First-principles data

Formula & Case & Theory & Remark & Result \\
\hline
gaseous Zr(NMe2)(OH) & name: (dimethylamido)(hydroxo)zirconium & ωB97X-D3(BJ) & a ground state's spin is unsure & Hirshfeld charge on the Zr atom 0.36 e; Hirshfeld charge on the dimethylamido ligand -0.15 e; Hirshfeld charge on the hydroxo ligand -0.22 e \\
Ni(tmeda)Cl adsorbed on Ni/Si-terminated NiSi(111) & tmeda: tetramethylethylenediamine & rev-vdW-DF2 & - & shortest bond from adsorbate Ni to surface Si 2.18 Å; shortest bond from adsorbate Ni to surface Ni 2.68 Å; shortest bond from adsorbate N to surface Si 2.11 Å; shortest bond from adsorbate Cl to surface Si 2.31 Å; Ni-N bond length within the adsorbate 2.15 Å; longest C-N bond length within the adsorbate 1.51 Å \\
clean W(110) & C atom (in C8H13Pt; bonded to 3 H and Pt) of reacted Pt(MeCp)Me3 (split into C8H13Pt (on W) and CH3 (on W)), θ = 0.88 nm⁻² & PBEsol ΔSCF on r2SCAN+rVV10 geometries & its lab check passed, but had no case like this; other products may be lower & core-level C 1s binding energy (from the Fermi level, calibrated to one measured line) 283.39 eV \\
third TS of aqueous Si–N bond scission by H$_3$PO$_4$ in Si(NH$_2$)$_2$(OH)-N(SiH$_3$)$_2$ (a molecular model of silicon nitride) & 3 further explicit waters, etchant at 1 mol/L, associative path; at this point: Si-N breaks & B3LYP-D4/C-PCM & - & Si-N distance (bond to the leaving group) 2.485 Å; magnitude of the imaginary frequency 131 cm-1 \\
monoclinic (P21/c) ZrO2 with Sr on 3.12% of the cation sites and Mo on 3.12% of the cation sites & stress-free, one quasi-random Zr30SrMoO64 cell & r2SCAN+rVV10 & - & density 5.826 g/cm³; effective polar phonon frequency 339 cm-1 \\
gas-phase reaction YCp2(SiMe3) → YCp2 + SiMe3 & - & CCSD(T)//PBE0-D3(BJ) & not checked against measurements; the program warned about an electronic state & bond dissociation enthalpy at 298 K 255.6 kJ/mol \\
dissociation of adsorbed (CH$_3$)$_3$CN into adsorbed CH$_3$C(CH$_2$)(CH$_3$)N and H on Mo/N-terminated β-Mo$_2$N(001) & - & RPBE//rev-vdW-DF2 & - & activation barrier from the adsorbed reactant 0.95 eV \\
H-covered Ge(001)-2×1, strained by −1.5% in its plane & reaction H* + H* → H2(g) (recombinative desorption; both atoms leave one Ge atom) with both atoms from the first of two neighbouring top atoms that aren't dimerised (GeH-H and GeH-H), 2.48 nm² cell & ωB97M-V//r2SCAN+rVV10 & not checked against measurements & reaction energy (to the separated products) 1.09 eV; reaction energy (to the adsorbed products, before desorption) 1.18 eV \\